Calculated properties

Crystal, Symmetry, Case, Theory, Average volume per atom [Å³ per atom]
Hf2Co6C, Fm-3m, no spin, PBEsol, 11.2